First-principles data

Calculations on an isolated slab with 6 metal-atom layers built from bulk ferroelectric Pca21 HfO2 in the (100) orientation (polar axis c, 1×2 cell, bare, doped with 1 Ca for Hf and 1 O vacancy per 51 Å² cell, dopants in the middle layers) with r²SCAN on r²SCAN+rVV10 geometries (remark: not checked against measurements; the doped film is only metastable; includes a rearrangement of a face) yield a solution energy (taking up rock-salt CaO and giving off monoclinic HfO2) of 1.294 eV per Ca and a magnitude of the change on doping in the vacuum-level step of 0.53 eV.